Calculated properties

1. Nb3CrAl2C2 (space group P3m1): PET-OMat-S (machine-learned potential) formation energy -0.41 eV/atom
2. CoPt4Ni3Si4 (space group Pm), +3% biaxial strain in the (001) plane: TASK density of states within about 0.4 eV of the Fermi level 0.310 states/eV per atom
3. HfZrS4 (space group P-3m1): r2SCAN+D3(BJ) volume 22.5 Å³/atom
4. CsK2AsO4 (space group I-42m), +1% uniaxial strain along [110]: HSE06 volume 20.6 Å³/atom
5. AgAuIn4 (space group Pmma): PBEsol volume 22.3 Å³/atom
6. In5BN5As (space group Cm): r2SCAN density 6.119 g/cm³, mean distance to the nearest neighbour 1.991 Å, lattice constant a 18.39 Å, lattice constant b 3.597 Å, lattice constant c 6.128 Å, β of the conventional cell 102.3 °
7. Ba2NiO3F (space group P4/nmm): PET-OMat-S (machine-learned potential) elastic constant C44 34.33 GPa, Poisson's ratio (Hill average) 0.294, longitudinal speed of sound in a polycrystal 4.621 km/s, transverse speed of sound in a polycrystal 2.494 km/s, elastic Debye temperature 327.9 K
8. BaTiO3 (space group Amm2): WC electron effective mass 0.67 m_e [measured: BaTiO3 (P4mm): electron mass 6.5 m_e (n-type)]
9. ScRuCuSn (space group F-43m): r2SCAN density 8.334 g/cm³, mean distance to the nearest neighbour 2.770 Å, lattice constant a 6.396 Å, mean distance from the Ru site to its 8 nearest neighbours 2.770 Å
10. pyrochlore indium germanate, +1.5% biaxial strain in the (111) plane, other dimensions held: PBE0 calculated band gap 3.55 eV [measured: unstrained In2Ge2O7 (C2/m): band gap 4.43 eV]
11. A15 Cr3Ir: rMS-RPBEl density of states within about 0.2 eV of the Fermi level 1.421 states/eV per atom
12. Nb2SeS (space group Pmm2), Pmm2 order with 50% unlike pairs: r2SCAN density of states within about 0.4 eV of the Fermi level 0.574 states/eV per atom, energy relative to the Pmm2 order with 25% unlike pairs -31.75 meV/atom
13. ZrSnPtSe6 (space group P3m1): rSCAN (remark: doubtful: it includes the strain energy of another functional's geometry) formation energy -0.80 eV/atom
14. W3MoCu2Co10 (space group P4/mmm), at 2.5 GPa: PBEsol calculated band gap 0.00 eV
15. PdPtAuZn (space group I4/mmm): r2SCAN+SOC volume 15.1 Å³/atom
16. SrBiCuS2Se (space group Cmcm), on the lattice of SrYCuS2Se: SCAN0 (remark: doubtful: the step to a band edge, which was taken from another method's bands, may not hold here) calculated band gap 3.00 eV
17. Ir3B2 (space group Imma), -1.5% uniaxial strain along [001], other dimensions held: MACE-MPA-0 (machine-learned potential) energy relative to the unstrained cell 4.208 meV/atom, uniaxial stress, positive in tension -7.734 GPa
18. C6H2Cl2O4 (space group P21/c), at 3 GPa: r2SCAN+D3(BJ) calculated band gap 0.98 eV
19. LaYSi2O7 (space group C2), C2 order with 100% unlike pairs: HSE06 volume 13.7 Å³/atom
20. C16H22O8 (space group P-1): PBEsol+D3(BJ) calculated smallest direct gap 2.607 eV
21. Ta5TiGa2C2 (space group Amm2): SCAN+rVV10 formation energy -0.59 eV/atom
22. In5GaSe6 (space group Cm), +2% biaxial strain in the (001) plane: HSE06+D3 calculated band gap 0.85 eV
23. Pt2PdSe6 (space group P-31m): rVV10 calculated band gap 0.00 eV
24. delafossite PdCoO2 (space group R-3m), +1.5% shear strain between [1-100] and [0001]: PET-OMAD-S (machine-learned potential) energy relative to the unstrained cell 0.371 meV/atom, shear stress 0.798 GPa
25. CoPd5 (space group Cmmm): TPSS calculated band gap 0.00 eV
26. C10H10Fe (space group P21/c), at 2 GPa: mBJ calculated smallest direct gap 3.622 eV
27. Ba2CN2Cl2 (space group C2/m): r2SCAN elastic Debye temperature 211.8 K
28. V3Mo3Ge2 (space group Pmm2): AM05 (remark: doubtful: it includes the strain energy of another functional's geometry) formation energy -0.37 eV/atom
29. V3S2Se4 (space group P3m1): r2SCAN+D3(BJ) formation energy -0.90 eV/atom
30. Bi2Sb4SeTe8 (space group Cm), +1.2% biaxial strain in the (001) plane: r2SCAN+D3(BJ) volume 33.3 Å³/atom
31. AuTaBr6 (space group R-3), at 2 GPa: HSE06 lattice constant a 6.505 Å, lattice constant c 17.94 Å, density 6.497 g/cm³, mean distance to the nearest neighbour 2.541 Å, shortest distance from Ta to its first shell of neighbours 2.502 Å, longest distance from Ta to its first shell of neighbours 2.502 Å
32. Ba4SbTe2I (space group P2): PBEsol (remark: doubtful: it relaxed to a cell whose proportions differ from the given one's by over 8%) formation energy -1.63 eV/atom